First-principles data

Calculations on Na3Ag2AuF6 [C2/m] with AK13 yield a mean electronic relative permittivity of 2.850 and a long-wavelength refractive index (mean over directions) of 1.688.